DFT results

Formula & Space group & Theory & Remark & Result \\
\hline
FeCrTeO6 & P42nm & r2SCAN+U & - & stiffness matrix element C11 274 GPa; stiffness matrix element C12 182 GPa; stiffness matrix element C13 145 GPa; stiffness matrix element C33 436 GPa; stiffness matrix element C44 114 GPa; stiffness matrix element C66 203 GPa \\
Hf(P₂S₆)₂ & I4₁/a, tetragonal & r²SCAN & - & bulk modulus B0 28 GPa \\
TaRhIrCu & F4̄3m, cubic & r²SCAN & - & stiffness matrix element C11 294 GPa; stiffness matrix element C12 252 GPa; stiffness matrix element C44 144 GPa \\
CaYCu₄Si₄ & P4/mmm, tetragonal & r²SCAN & - & ΔHf -0.53 eV atom⁻¹ \\
Rb3PuCl6 & P21/c & r2SCAN+U & - & magnetic moment per atom 0.50 μB/atom \\
Mg₅PdPb & P4/mmm, tetragonal & r²SCAN & - & plasma frequency 4.96 eV; √⟨v_F²⟩ 9.02 ×10⁵ m/s; product of electrical resistivity ρ and carrier mean free path λ 18.9 ×10⁻¹⁶ Ω m²; smallest intraband plasma frequency 4.65 eV; max. plasma freq. 5.11 eV; product of bulk resistivity and mean free path (ρ0λ) along the optimal axis 17.7 ×10⁻¹⁶ Ω m² \\
Cs2TeI4Cl2 & I4/mmm & r2SCAN+rVV10 & - & Vzz at the I nucleus 58.3 ×10²¹ V/m²; electric field gradient asymmetry η at the iodine nucleus 0.00; size of the I NMR quadrupolar coupling CQ 971 MHz; maximum iodine nuclear quadrupole resonance (NQR) frequency 291 MHz; Vzz at the Cl nucleus 17.2 ×10²¹ V/m²; electric field gradient asymmetry η at the chlorine nucleus 0.00 \\
CaCuGa & Imm2, orthorhombic & r²SCAN & - & bandwidth of hyperbolic dispersion 0.00 eV; average interband ε₂ between 800 and 2500 nm 30 \\
Pd₄Cu₃Al₂ & P3̄m1, trigonal & r²SCAN & - & interband contribution to ε2 at 0.5 eV 57; interband contribution to ε2 at 0.75 eV 50; interband contribution to ε2 at 1 eV 47; interband contribution to ε2 at 1.25 eV 30; interband contribution to ε2 at 1.5 eV 16; interband contribution to ε2 at 2 eV 10 \\
NaLi₂Tl₃Br₆ & C2/m, monoclinic & r2SCAN+rVV10 & - & electron effective mass at 23° from the c axis 0.42 mₑ; electron effective mass along the b axis 0.53 mₑ; me* at 14° from [101] 0.62 mₑ \\
ZnCo₄O₈ & C2/m, monoclinic & r2SCAN+U shifted to the HSE06 gap & - & refractive index (589 nm, nearly ⊥ ab plane) 2.44; index of refraction along b at a wavelength of 589 nm 2.98; index of refraction at 589 nm along a principal axis tilted 3° from a 3.03 \\
FeVSe4 & Cm & r2SCAN+rVV10 & - & maximum ρλ over the transport axes 108 ×10⁻¹⁶ Ω m²; current spin polarisation P 18 % \\
ordered MnFe₂Ge₀.₂₅Si₀.₇₅ & R3̄m, rhombohedral & r²SCAN & - & maximum spin moment within an atomic sphere 2.80 Bohr magnetons \\
Sr₃In₂GeSi & Imm2, orthorhombic & r²SCAN & - & reflectance at 450 nm 46 %; reflectance at 550 nm 44 %; reflectance at 633 nm 40 %; reflectance at 650 nm 41 % \\
Fe₃Co₃Si₂ & Pmmm, orthorhombic & r²SCAN & - & mean atoms-in-molecules (AIM) charge on Fe 0.21 e; mean atoms-in-molecules (AIM) charge on Co -0.31 e; mean atoms-in-molecules (AIM) charge on Si 0.16 e \\
HfSi (hafnium monosilicide) & Cmcm, orthorhombic & r²SCAN & - & plasma frequency 3.84 eV; √⟨v_F²⟩ 6.67 ×10⁵ m/s; product of electrical resistivity ρ and carrier mean free path λ 23.2 ×10⁻¹⁶ Ω m²; smallest intraband plasma frequency 3.62 eV; max. plasma freq. 4.12 eV; product of bulk resistivity and mean free path (ρ0λ) along the optimal axis 22.1 ×10⁻¹⁶ Ω m² \\
LiEr₂(SO₄)₂F₃ & Pbcn, orthorhombic & r²SCAN & - & atomic volume 11.7 Å3/atom \\
Ca₈Pt₂In & C2/m, monoclinic & r²SCAN & - & bulk modulus B0 33 GPa \\
BaMgGa₂Sn₂ & P3̄m1, trigonal & r²SCAN & metallic, and in good metals electrons carry most of the heat & bulk modulus divided by modulus of rigidity 1.89; speed of longitudinal sound waves 3.51 km s⁻¹; transverse sound velocity 1.95 km s⁻¹; average sound speed v_avg 2.17 km s⁻¹; ΘD 216 K; minimum lattice thermal conductivity κ_min 0.46 W/m-K \\
Li₄AuI₅ & R3m, rhombohedral & r2SCAN+SOC & - & magnitude of the valence-band spin splitting 0.00 meV; spin splitting ΔCB 4 meV; spin-splitting strength α in the conduction band 0.30 eV Å \\
Y5Pt & C2/m & r²SCAN & - & DOS at EF 0.74 per eV per atom \\
Ag2Cr2USe6 & C2/m & HSE & - & theoretical band-gap energy 0.86 eV \\
Sc₂Te₃ (scandium(III) telluride) & R3̄m, rhombohedral & r2SCAN+rVV10 & - & minimum Sc–Te interatomic distance 2.83 Å \\
BaTiO₃ (barium titanate) & P6₃/mmc, hexagonal & r²SCAN & - & stiffness matrix element C11 234 GPa; stiffness matrix element C12 81.0 GPa; stiffness matrix element C13 65.9 GPa; stiffness matrix element C33 313 GPa; stiffness matrix element C44 53.8 GPa \\
C₇H₁₀I₂N₂OSe & P1̄, triclinic & r2SCAN+rVV10 shifted to the HSE06 gap & - & refractive index in the long-wavelength limit 2.04; optical permittivity ε_opt 4.17; refractive index n (λ = 589 nm) 2.21; optical anisotropy Δn in the long-wavelength limit 0.848; birefringence at 589 nm 1.134; photon energy at which the direct absorption coefficient reaches 1 μm⁻¹ 3.09 eV \\
LaPdIn & Pnma, orthorhombic & r²SCAN & - & bandwidth of hyperbolic dispersion 0.00 eV; average interband ε₂ between 800 and 2500 nm 38 \\
huntite-type YAB & - & r²SCAN & - & mean atoms-in-molecules (AIM) charge on Y 2.32 e; mean atoms-in-molecules (AIM) charge on Al 2.61 e; mean atoms-in-molecules (AIM) charge on B 2.43 e; mean atoms-in-molecules (AIM) charge on O -1.66 e \\
TlAg₂SnCl₈ & P1̄, triclinic & r2SCAN+rVV10 & - & atomic volume 25.8 Å3/atom \\
Fr₂KCrF₆ & Fm3̄m, cubic & r2SCAN+U & - & magnitude of the spin contribution to the chromium magnetic moment in the presence of SOC 2.42 Bohr magnetons; spin contribution to the total magnetic moment with SOC 3.00 μB per formula unit \\
Ca₂IrB₁₀ & Pbam, orthorhombic & r²SCAN & - & 5d-projected electron count per Ir site in the occupied bands 7.7; centre of gravity of the occupied Ir 5d states with respect to the Fermi energy -2.83 eV; 2p-projected electron count per B site in the occupied bands 2.6; centre of gravity of the occupied B 2p states with respect to the Fermi energy -4.12 eV \\
WO₂IBr & Cc, monoclinic & r²SCAN & - & r2SCAN-calculated gap in the absence of spin-orbit effects 0.58 eV \\
SrCu₉Ge₄ & I4/mcm, tetragonal & r²SCAN & - & reflectance at 450 nm 54 %; reflectance at 550 nm 66 %; reflectance at 633 nm 65 %; reflectance at 650 nm 64 % \\